First-principles data

r2SCAN meta-GGA predicts that Ca2 Ir2 Mn1 (Immm) has a zz component of the Ir electric-field-gradient tensor in its principal axis system of -21.9 ×10²¹ V/m², an asymmetry parameter η of the Ir EFG tensor of 0.87, an Ir quadrupolar coupling magnitude of 432 MHz and a highest NQR transition frequency for Ir of 241 MHz.